First-principles data

Crystal; Method; Remark; Minimum thermal conductivity at 300 K (Cahill-Pohl model) [W/(m K)]; Cahill-Pohl lower limit to the thermal conductivity at high T [W/(m K)]; Longitudinal acoustic (LA) sound velocity vLA [km s⁻¹]; Transverse sound speed cT [km s⁻¹]
melt-quenched amorphous Si72H22N6 (1.981 g/cm3); r²SCAN+rVV10; a learned potential made the glass; 0.99; 1.2; 6.53; 3.82
amorphous In36Al26Ga24Sn14 oxide; r²SCAN+rVV10; a learned potential made the glass; 1.0; 1.2; 5.68; 2.87
melt-quenched amorphous 10PbO–90TeO2 (mol%); r²SCAN+rVV10; a learned potential made the glass; 0.53; 0.55; 2.97; 1.69
amorphous Hf56Y34Ta10 oxide; r²SCAN+rVV10; a learned potential made the glass; 0.89; 0.99; 4.84; 2.46
melt-quenched amorphous Sb36Te39Se25; r²SCAN+rVV10; "a learned potential made the glass; its conductivities tend to be high"; 0.24; 0.25; 2.24; 1.18
amorphous Ge45As17Se38; r²SCAN+rVV10; "a learned potential made the glass; its conductivities tend to be high"; 0.40; 0.41; 3.07; 1.72
amorphous C56Si44 at 2.352 g/cm³; r²SCAN+rVV10; a learned potential made the glass; 1.5; 2.2; 9.68; 6.13
melt-quenched amorphous 70.9Y2O3–29.1SiO2 (mol%); r²SCAN+rVV10; a learned potential made the glass; 0.96; 1.1; 5.67; 2.91